Calculated properties

crystal	space group	system	method	remark	result
Ca₂PtO₄	Cmmm	neutral missing oxygen atom (4-fold site), supercell size: 28 atoms	DFT (PBEsol)	-	calculated widest gap near the Fermi level 0.820 eV; calculated gap between filled and empty levels 0.547 eV
W₂MoSi₅C₈	R3m	-	SOGGA	-	density of states within about 0.4 eV of the Fermi level 0.335 states/eV per atom
ordered SrAu₂Ga₀.₅Al₁.₅	P4̄m2	neutral gallium-on-aluminum antisite defect (4-fold site), 30-atom supercell, elemental reference states	PET-OMat-S (machine-learned potential)	-	defect formation energy 0.07 eV
Ti2CuAl3	P63/mmc	(10-10) surface, 13.3 Å film	r2SCAN+D3(BJ)	-	net moment 0.30 μB/atom
(110)-oriented Ti₅Rh₄Pt surface	P4/mmm	slab thickness = 6.1 Å	DFT (PBEsol)	-	density of states within about 0.2 eV of the Fermi level 0.973 states/eV per atom
ordered HgSn₀.₅Si₀.₅P₂	Ama2	-	PET-MAD-S 1.6 (machine-learned potential)	-	energy of formation -0.03 eV/atom
(101)-oriented Hf₄NbZn₅ surface	P4/mmm	slab thickness = 9.8 Å	BEEF-vdW	-	work function 4.16 eV
Sb3Se2	R-3m	-	rVV10	-	density of states within about 0.4 eV of the Fermi level 0.570 states/eV per atom
TaNbCrRu	-	thin film exposing the (110) face, ≈11 Å thick, Cr → Ti substitution at the outermost Cr sites	hybrid DFT (HSE06)	-	calculated band gap 0.00 eV
TiSnS2Se2	Imm2	Sb substituting for Ti, 1 in 6	DFT (PBEsol)	-	substitution energy 2.93 eV
A15-type V₃Ge	-	chromium-on-germanium substitution, substitution level 1/8	hybrid DFT (HSE06)	-	density of states within about 0.4 eV of the Fermi level 0.788 states/eV per atom
(112̄0)-oriented CdZn₂S₂Te surface	P3m1	slab thickness = 8.1 Å	DFT (r2SCAN)	-	ionization energy 5.75 eV
ordered Cd₀.₅Zn₀.₅S₀.₆₂₅Te₀.₃₇₅	P3m1	neutral missing sulfur atom (site 1 of 5), supercell size: 48 atoms	hybrid DFT (HSE06)	-	mean outward shift of the defect site's first shell of neighbours -0.339 Å; largest shift of a host atom 0.628 Å
Sn3Ge7Si2	P3m1	neutral Ge-on-Sn antisite (next to 1 Ge and 3 Sn), 36-atom cell	vdW-DF-cx	doubtful	density of states within about 0.4 eV of the Fermi level 0.133 states/eV per atom
SrPdNiAl₅	Imm2	-	DFT (PBEsol)	-	bulk modulus 84 GPa
(110)-oriented TiPdNiSn surface	F4̄3m	slab thickness = 8.8 Å	DFT (PBEsol)	-	surface energy 1.48 J/m2
InGaSTe	R3m	-	rVV10	-	volume 29.6 Å³/atom
Fe₅Co₃B₈	Cm	-	OFR2	-	density of states within about 0.4 eV of the Fermi level 0.619 states/eV per atom; spin polarisation near the Fermi level -53.51 %; largest spin moment on one atom 1.291 μB
ilmenite CdSnO3	R-3	N substituting for O, 1 in 24	r2SCAN+D3(BJ)-ATM	-	net spin moment of the cell 1 μB; largest spin moment on one atom 0.722 μB
Fe3Ir8	-	(100) film, about 8 Å thick ({510} on the underlying cubic axes), with Pt for the outermost Ir	HSEsol	doubtful	work function 5.09 eV
Ta₃InB₂	P6₃/mmc	neutral missing tantalum atom (6-fold site), supercell size: 36 atoms	MS-B86bl	-	density of states within about 0.4 eV of the Fermi level 0.363 states/eV per atom
(112̄0)-oriented YCuP surface	P6̄m2	slab thickness = 11.7 Å	DFT (LDA)	doubtful	density of states within about 0.2 eV of the Fermi level 0.620 states/eV per atom
(100)-oriented BaAu₂InSn surface	I4̄m2	slab thickness = 4.6 Å	DFT (PBEsol)	-	calculated band gap 0.00 eV
Pt₃CuAl₂	P4/mmm	neutral missing copper atom, 24-atom supercell, elemental reference states	MS-PBEl	doubtful: it includes the strain energy of another functional's geometry	defect formation energy 1.01 eV